Computed values

1. monoclinic zirconium oxide (P2_1/c, no. 14), nitrogen-vacancy pair (N_O–V_O), charge -1, on the O site with 4 Zr at 2.15 to 2.27 Å, atom: O with 3 Zr at 2.03 to 2.17 Å and 1 N at 2.58 Å, 2.6 Å from the defect: HSE06 ΔSCF on r2SCAN geometries (remark: such values missed their lab check) core-level O 1s binding-energy shift (relative to the same site in the perfect crystal) -0.41 eV, core-level O 1s binding-energy shift (relative to the mean over O's sites in the perfect crystal) -0.65 eV
2. hydroxylated monoclinic HfO2(-111) with 2.3×10¹⁴ cm⁻² terminal and 2.3×10¹⁴ cm⁻² bridging OH groups, reaction OH* + CF3COOH → O2CCF3* + H2O (surface group's replacement), cell cross-section 1.31 nm² parallel to the surface: HSE06-D3(BJ)//r2SCAN+rVV10 (remark: not checked against measurements) reaction energy (from the separated reactants to the separated products) -0.95 eV, reaction energy (from the separated reactants to the separated products, at the best site found) -1.24 eV, reaction energy (from the separated reactants to the adsorbed products, before desorption) -2.07 eV, desorption energy of the gaseous product 1.13 eV
3. interstitial-site O at the 77° asymmetric boundary joining (9 -5 -4 -3) and (-3 8 -5 -7) grain surfaces in Ru (hcp), site ranked 110 of 116 by stability with a machine-learned interatomic potential (1 = most stable), 1.09 solute atoms/nm²: RPBE (remark: not checked against measurements) segregation energy from its most stable site in bulk Ru (negative if bound) -0.06 eV
4. the gas-phase dissociative ionization e⁻ + NBr → N⁺ + Br + 2 e⁻: B2GP-PLYP-D3(BJ)//ωB97X-D3(BJ) (remark: not checked against measurements) thermochemical threshold energy at 0 K 16.54 eV
5. RuCp2 adsorbed on hydroxylated α-Al2O3(0001), with 15.3 bridging OH per nm², adsorbed as the whole molecule, 0.73 per square nanometre: ωB97M-V//r2SCAN+rVV10 (remark: not checked against measurements) adsorption energy (negative if bound) -0.90 eV
6. Gd-substituted wurtzite AlN (8.33% cation-site substitution), (0001) film, εxx = εyy = -3%, single SQS cell (Al44Gd4N48), single ferroelectric domain: DFT-LDA (remark: not checked against measurements) piezoelectric constant e33 1.16 C/m², piezoelectric constant e31 -0.79 C/m², piezoelectric constant e15 -0.63 C/m², piezoelectric constant e31,f of a clamped film -1.17 C/m²
7. the aqueous cleavage of the Si-Br bond of Si(SiH3)3-Br (a cluster model of silicon after a halogen's etch) by HF, 2 further explicit waters, etchant at 1 mol/L, associative path: ωB97M-V/C-PCM//B3LYP-D4 (remark: this method missed its lab check; the change with temperature is unreliable) log10 of the Eyring rate per bond in s⁻¹ (80 °C, 1 mol/L of etchant) 2.7
8. Si(110) with a monolayer of F (one on each outermost Si atom), etch step (*Si)SiF3 + HF(g) → *SiH + SiF4(g) (HF breaking the last Si-Si back bond; once the site has reacted with 2 F2), computational cell spanning 1.25 nm² in the surface plane: HSE06-D3(BJ)//r2SCAN+rVV10 with a ωB97M-V cluster correction (remark: r2SCAN+rVV10 missed its lab check on barriers; a higher saddle may lie on the way; a lower path may exist) activation barrier (from the adsorbed state) 1.92 eV, transition-state energy (relative to the separated reactants) 1.74 eV, overall barrier (largest rise from any state to a later one, desorption included) 1.92 eV
9. gaseous VCl3(NMe2), name: trichloro(dimethylamido)vanadium: ωB97M-V//ωB97X-D3(BJ) V 3d share of the extra electron's orbital in the relaxed anion 58 %, N 2p share of the extra electron's orbital in the relaxed anion 20 %, Cl 3p share of the extra electron's orbital in the relaxed anion 15 %, H 1s share of the extra electron's orbital in the relaxed anion 4 %, root-mean-square radius of the extra electron's orbital in the relaxed anion 1.6 Å
10. clean Cu(111) vs. amorphous SiO2 with 4.1 OH/nm², initial uptake of (diisopropylamino)silane after the inhibitor butanethiol (100 Pa; a layer with a one-molecule gap in each cell wherever it stays), under 10 Pa of precursor: transition-state theory on optB88-vdW//r2SCAN+rVV10 (no better than guessing on published processes) (remark: r2SCAN+rVV10 missed its lab check on sticking probabilities; first steps on ideal surfaces, not a film's selectivity; one patch of a glass that a learned potential made; the reference surface relaxed to a lower form; the slab has a lower form; this approach missed its lab check on selectivity; uptake on Cu(111) may be too high) log10 of the uptake rate on Cu(111) over that on SiO2 (150 °C) -27.1, log10 of the uptake rate on Cu(111) over that on SiO2 (250 °C) -23.0
11. 4H-SiC (P63mc), Mg on Si's site, on the quasi-cubic site of Si, net spin 2 μB at charge 0 and 1 μB at charge -1: DD-r2SCAN (remark: such values missed their lab check) vertical emission energy if radiative (electron capture at charge 0) 2.33 eV, vertical photoionization energy (electron release from charge -1) 2.99 eV, vertical emission energy if radiative (hole capture at charge -1) 0.51 eV, vertical photoionization energy (hole release from charge 0) 1.18 eV
12. wurtzite ZnO (P63mc), F on O's site next to N on O's site, charge +1, spin 1/2, about Cs symmetry, nucleus: F with 4 Zn at 2.15 to 2.24 Å, part of the defect, 3.21 Å from the atom with the most spin: DD-PBE0 on HSE06 geometries isotropic ¹⁹F hyperfine coupling a -12.6 MHz, axial ¹⁹F hyperfine coupling b (A∥ = a + 2b) 0.42 MHz, net spin on the atom (in its Voronoi cell) -0.002 electrons
13. amorphous In-Ga-Zn oxide (In:Ga:Zn = 2:2:1), Ga atom (bonded to 5 O; 3.21 Å from the defect) at interstitial H (charge +1; as a hydroxyl; nearest metals Ga at 2.5 Å, In at 2.7 Å, Ga at 2.8 Å, Zn at 2.8 Å and In at 2.9 Å): HSE06 on r2SCAN geometries (remark: such values missed their lab check; a learned potential made the glass; the sign means little, as η is near 1) quadrupole coupling C_Q of ⁷¹Ga 8.3 MHz
14. dissociative ionization of gaseous SiHFBrI into SiHFI + Br⁺ + 2 e⁻ by electron impact: PBE0-D3(BJ)//ωB97X-D3(BJ) (remark: not checked against measurements) thermochemical threshold energy at 0 K 15.67 eV
15. hydrogen transfer from adsorbed SiH2I2 to the Si-terminated HfSi(210) surface (b < c < a setting) to form adsorbed SiHI2: harmonic transition-state theory on optB88-vdW//rev-vdW-DF2 (remark: the same calculation in rev-vdW-DF2 missed its lab check on barriers; an adsorbate has partly split; it probably has a faster way to split) log10 of the backward rate constant in s⁻¹ (300 °C, per site at unit coverages) 6.5
16. second transition state in the aqueous oxidation of the Ge-Si bond of Ge(SiH3)(OH)2-SiH3 (a cluster model of SiGe) by H2O2 with HCl, 3 further explicit waters, etchant at 1 mol/L, its parts already together, multistep oxidation; at this point: Ge-O forms, O-O breaks and 2 H transfers: B3LYP-D4/C-PCM Ge-Si distance (bond to the leaving group) 3.147 Å, magnitude of the imaginary frequency 442 cm-1, Ge-O distance (forming bond) 2.352 Å, angle between the forming bond and the bond to the leaving group 32 degrees
17. glassy InGaZnO4, O atom (bonded to 3 Zn; to 1 In and 3 Zn without the defect; 3.65 Å from the defect) at an O vacancy (charge 0; the missing O was bonded to 1 In, 1 Ga and 2 Zn; nearest metals Ga at 1.8 Å, In at 2.3 Å, Zn at 2.5 Å, Zn at 2.5 Å and Zn at 3.2 Å): r²SCAN (remark: such values missed their lab check; a learned potential made the glass) quadrupole coupling C_Q of ¹⁷O 4.10 MHz, field-gradient asymmetry η 0.44
18. substitutional N at the O site in a-InGaZnO with In:Ga:Zn = 1:4:1: DD-PBE0 (remark: a learned potential made the glass; not checked against measurements, and a related check on crystals missed; a single hole may be bound too weakly) standard deviation over sites of the effective correlation energy U 0.63 eV
19. gaseous VO2F, name: fluorodioxovanadium: B2GP-PLYP-D3(BJ)//ωB97X-D3(BJ) (remark: not checked against measurements) vertical electron affinity 1.81 eV, adiabatic electron affinity 2.24 eV
20. gas-phase DEA reaction CoF2Cl + e⁻ → CoF2⁻ + Cl: ωB97M-V//ωB97X-D3(BJ) (remark: not checked against measurements) thermochemical threshold energy at 0 K -0.08 eV
21. an O vacancy near the interface of amorphous La2O3 on amorphous SiO2, 0.5 Å into the amorphous La2O3 from interface 1, total charge 0, reaction: the O vacancy + H2 → 2 H on its cations: HISS + transition-state theory with a kT/h prefactor (remark: one path at one site in one model; not checked against measurements) log10 of the zero-point-corrected forward rate per second (at 125 °C) 10.6, log10 of the zero-point-corrected forward rate per second (at 400 °C) 11.8, log10 of the zero-point-corrected reverse rate per second (at 125 °C) -2.3, log10 of the zero-point-corrected reverse rate per second (at 400 °C) 4.2
22. reaction NH* + O* → OH* + N* on Al-terminated γ-TiAl(110): harmonic transition-state theory on RPBE//rev-vdW-DF2 log10 of the forward rate constant in s⁻¹ (200 °C, per site at unit coverages) 1.4, log10 of the forward rate constant in s⁻¹ (300 °C, per site at unit coverages) 3.4, log10 of the forward rate constant in s⁻¹ (400 °C, per site at unit coverages) 4.8, log10 of the backward rate constant in s⁻¹ (300 °C, per site at unit coverages) 6.9
23. the reaction (Cp)* → CHCHCHCHCH* on Si-terminated PtSi(011) (axes b < a < c): rev-vdW-DF2 (remark: this method missed its lab check) activation barrier from the adsorbed reactant 1.79 eV
24. the reaction Nb(CH3O)5* → Nb(CH3O)4* + CH3O* on Si-terminated NbSi2(10-12): r2SCAN+rVV10//rev-vdW-DF2 (remark: this method puts whole depositions too far uphill) reaction energy (each species adsorbed separately) -0.53 eV